GaSb, Ta(Ga) center, at the chemical-potential limit giving the lowest formation energy, Δμ(Ta) = -0.41 eV, Δμ(Ga) = -0.32 eV (elemental references) | r²SCAN+rVV10 with HSE06 band edges (remark: an unsure finite-size correction; the defect may not keep this charge in a larger cell; not checked against measurements) | defect formation energy of the +2 charge state for EF at the valence band edge: 3.01 eV | defect formation energy of the -3 charge state for EF at the valence band edge: 6.32 eV
PH* + * → H* + P* on Al/Co-terminated CoAl(110), with * a surface site | rev-vdW-DF2 (remark: the saddle is mainly another motion than the bond's breaking) | length of the breaking P-H bond in the transition state: 1.46 Å | magnitude of the imaginary vibrational wavenumber at the saddle point, slab kept rigid: 527 cm^-1 | transition-state net Bader charge of the adsorbate: -0.60 e | zero-point vibrational energy correction to the forward reaction barrier: -0.04 eV
B2 ScAl (space group Pm-3m) | r²SCAN + Boltzmann transport (remark: this method missed its lab check) | phonon-limited electrical resistivity at 295 K: 14.5 μΩ·cm | phonon-limited electrical resistivity at 373 K: 18.8 μΩ·cm | phonon-limited electrical resistivity at 673 K: 35.4 μΩ·cm
β-Ga2O3 (space group C2/m), P on O's site, charge +2, spin 1/2, on the O site with 3 Ga at a mean 1.91 Å, about C1 symmetry, nucleus: Ga with 3 O at 1.80 to 1.85 Å and 1 P at 2.24 Å, 2.24 Å from the atom with the most spin | PBEsol on HSE06 geometries (remark: this charge is never the stable one; the isotropic part lacks core polarization) | isotropic hyperfine parameter a(⁶⁹Ga): -31.5 MHz | Ga-69 dipolar hyperfine constant A_dip (A∥ = A_iso + 2A_dip): 2.71 MHz
Hf0.5Zr0.5O2:Sr (6.25 cat%) in the monoclinic P21/c phase with compensating V_O on 3.12% of sites, film constrained in plane to the (111) net of the polar phase, biaxially strained by +2%, own lowest-energy orientation, alloy modeled by one Hf15Zr15Sr2O62 SQS | r²SCAN+rVV10 | average QTAIM atomic charge of Sr: 1.60 e | average QTAIM atomic charge of Hf: 2.71 e | average QTAIM atomic charge of Zr: 2.67 e | average QTAIM atomic charge of O: -1.35 e
diamond(100)(2×1) + 7.9 O/nm², adsorbed on the bare symmetric-dimer surface, removal of one surface atom as CO2(g), cell area 1.01 nm² | rev-vdW-DF2//r²SCAN+rVV10 (remark: not checked against measurements; a rebuilt layer, which a real surface needn't reach; an upper bound; its electronic state is in doubt; r2SCAN+rVV10's magnetism here may be an artefact) | removal energy of the most easily removed site found, with surface species providing any ligands: 3.59 eV
clean Co(0001), surface Co atom (bonded to 9 Co, and to C of the adsorbate; level with the adsorbate-free surface's top heavy atom; one of 3 alike) beside the adsorbed product of the step SiMe3* → SiMe2* + Me* (earlier: SiMe3(NMe2) dissociates at its bond to NMe2), adsorbed at a surface density of 1.19 × 10¹⁴ per cm² | PBEsol ΔSCF on r²SCAN+rVV10 geometries (remark: its lab check passed, but had no case like this; the product may have lower forms; about the mean of a spin-split line) | EB(Co 2p3/2) − EB(substrate Co 2p3/2): -0.15 eV
gas-phase reaction Zr(N(CH3)2)4 → ZrH(N(CH3)2)3 + CH3NCH2 | ωB97M(2)//PBE0-D3(BJ) (remark: not checked against measurements) | ΔrH(298 K): 187.3 kJ mol⁻¹
BaAu (space group Pnma, #62), r2SCAN-relaxed structure, b < c < a | r²SCAN + SOC + Boltzmann transport with a constant relaxation time (remark: the same calculation in r2SCAN missed its lab check on Hall coefficients for a constant mean free path; the mean Hall coefficient's sign depends on the scattering that is assumed) | low-field ordinary Hall constant at 295 K for a field applied along the a direction (positive if hole-like): 3.51 ×10⁻¹⁰ m³/C | ordinary low-field Hall coefficient RH for B ∥ b at 295 K (negative for electrons): -6.00 ×10⁻¹⁰ m³/C | ordinary part of the weak-field Hall coefficient at 295 K for H//c (RH < 0 if electron-like): 5.47 ×10⁻¹⁰ m³/C | directional mean of the ordinary Hall coefficient for ωcτ ≪ 1 at 295 K (RH < 0 for electrons): 0.993 ×10⁻¹⁰ m³/C
amorphous InGaZnO4 of low density (4.75 g/cm³) | r2SCAN (remark: a learned potential made the glass) | electronic dielectric constant ε∞: 3.38 | density: 4.75 g/cm³
extra H atom on the surface of free-standing puckered monolayer SnSe | rev-vdW-DF2 (remark: not checked against measurements) | neutral defect formation energy referenced to H2 gas: 1.16 eV
dissociative (e,2e) reaction of gas-phase CH3CCl3 leading to atomic H and rearranged CCl3CH2⁺, parent molecule: 1,1,1-trichloroethane | r²SCAN-D4//ωB97X-D3(BJ) | thermochemical threshold Eth(0 K): 11.77 eV
gas-phase dissociation GaCl(NMe3) → Ga(NMe3) + Cl | ωB97M-V//ωB97X-D3(BJ) (remark: not checked against measurements) | D_0: 4.87 eV
Ti-alloyed polar Pca2₁ ZrO2 with Ti on 6.25% of cation sites, (111) thin film, in-plane biaxial strain 0%, one Zr30Ti2O64 quasirandom supercell, homogeneous ferroelectric switching along the polar/spacer layer-exchange path | r²SCAN+rVV10 (remark: not checked against measurements; the band's highest image may be no saddle) | switching barrier Eb: 37.6 meV per formula unit
free-standing (100) slab of polar orthorhombic (Pca21) Hf0.5Zr0.5O2 with 5 cation layers, P ∥ c, alternating Hf/Zr planes, unpassivated | LDA on r²SCAN+rVV10 geometries (remark: not checked against measurements) | specific surface energy (mean of both faces): 1.81 J m⁻² | energy with respect to the bulk monoclinic (P21/c) phase: 620.0 meV per cation | parent-crystal ΔE vs. bulk monoclinic (P21/c): 43.3 meV per cation | vacuum-level shift on going from the negatively to the positively polarised face: -0.11 eV
a 6-atom Pd cluster on bare α-Al2O3(0001), lowest form found, unreacted with the surface | HSE06+D3(BJ)//r²SCAN+rVV10 (remark: the same calculation in r2SCAN+rVV10 missed its lab check; the flat form isn't level) | energy gain per atom on clustering of isolated adatoms (positive if clustering is favorable): 0.81 eV | per-atom atomization energy of the supported cluster, to free atoms and the bare surface: 2.36 eV | energy to split into supported clusters of 4 and 2 atoms: 1.87 eV